HfO₂:Ca (Pca2₁, 3.12% cation-site substitution, 1.56% of O sites vacant for charge balance), (001) thin film under 0% biaxial strain, one quasirandom Hf₃₁CaO₆₃ supercell / r2SCAN (remark: not checked against measurements) / lattice constant a: 5.251 Å / b-axis length: 5.034 Å / cell length c: 5.078 Å